Crystal, System, Theory, Remark, Formation energy referenced to the bulk [eV]
V_Al at the fcc Al(210) surface, ideal cut, GGA-PBEsol, not checked against measurements; this ideal face wouldn't be stable in equilibrium, 0.04